Calculated properties

Task: estimate the DFT-PBEsol result for Fe4Ga3Ge (R3).
Answer: electronic DOS in a window of about ±0.2 eV centered on the Fermi energy 0.774 states/eV per atom, spin polarisation in the vicinity of the Fermi level -54.76 % and max. atomic spin moment m_s 1.866 μB

Task: estimate the DFT (r2SCAN) result for LaNiAs₂ (lanthanum nickel arsenide) (P4/nmm) (+1% biaxial strain in the (001) plane).
Answer: (001) out-of-plane strain -1.327 %